We ran r²SCAN+rVV10 on a surface Ir atom (bonded to 9 Ir, and to Cl of the adsorbate; level with the adsorbate-free surface's top heavy atom; one of 6 alike) beside the adsorbed product of the step MoO2Cl* → MoO2* + Cl* (earlier: MoO2Cl2 dissociates at its bond to Cl) on bare Ir(111) (coverage 0.98 per nm²) (remark: the product may have lower forms) and found that its shortest Ir-Ir bond distance is 2.63 Å, its largest bond length d(Ir–Ir) is 2.79 Å and its Ir–Cl bond length to the adsorbate is 2.47 Å.